Calculated properties

F1 N1 Ni2 (space group P-4m2, no. 115) was studied in LDA (remark: doubtful), where its density of states within about 0.2 eV of the Fermi level equals 0.373 states/eV per atom.